DFT results

* cesium lead zinc sulfide Cs2PbZn2S4 (space group C2/m, #12), (010) surface, 6.1 Å thick: DFT (r2SCAN) calculated E_gap 2.2 eV
* scandium platinum telluride Sc6PtTe2 (space group P-62m, #189): HSE12 calculated E_gap 0.0 eV
* Al4Ga3InN2P6 (space group Cm, #8): DFT (PBEsol) calculated E_gap 0.0 eV
* quaternary Heusler CrFeCoGe (space group F-43m), (110) surface, 4.0 Å film: PBEsol+DMFT calculated E_gap 0.0 eV